At the PBE+D3(BJ) level, SnO (Cmc21) (at 1.5 GPa) shows a longest distance from O to its first shell of neighbours of 2.415 Å and a change in volume of -4.698 %.

According to LDA, Mg2Zn3O5 (R3m) has a volume of 11.6 Å³/atom.